First-principles data

AlSrF6 (Fm-3m), +3.6% biaxial strain in the (001) plane; HSE06; volume: 19.8 Å3/atom
Mg5CaAs4 (P-3m1), -4.5% biaxial strain in the (10-10) plane; HSE06; volume: 21.0 Å3/atom
Zn2Pb3Te5 (C2/m); PBEsol; volume: 28.9 Å3/atom
GaAgCs2Cl6 (Fm-3m); r2SCAN; volume: 27.0 Å3/atom